- CuAu-I ordered In$_{0.5}$Ga$_{0.5}$As, neutral lithium at an interstitial site, 32-atom supercell, elemental reference states: DFT (LDA) (remark: doubtful: it includes the strain energy of another functional's geometry) formation energy -0.59 eV
- W$_{3}$MoS$_{5}$TeSe$_{2}$ in Pm: GW (G0W0 from PBE) calculated band gap 1.23 eV
- Bi$_{3}$SbSe$_{2}$Te$_{4}$ in Pm: GLLB-SC electron effective mass 0.11 electron masses
- Ga2AlPAs2 in Imm2, (010) surface, 6.0 Å film: HSE06@PBE ionization energy 5.59 eV
- Ni$_{2}$InSb (nickel indium antimonide) in Pmn2$_{1}$, (100) facet, slab thickness = 7.6 Å: DFT (PBEsol) work function 4.54 eV
- ordered In$_{0.8}$Ga$_{0.2}$As in Imm2: DFT (PBE) elastic Debye temperature 246.9 K
- BaPtAs in P213, (001) surface, 10.1 Å film: DFT (PBEsol) surface energy 0.79 J/m²
- AgAl$_{6}$ intermetallic in R$\bar{3}$, substitutional magnesium impurity at the silver site, substitution level 1/4: DFT (PBEsol) lattice constant a 7.573 Å, lattice constant c 6.975 Å, mean distance from the doped site to its 12 nearest neighbours 2.878 Å, change in volume per atom 0.824 %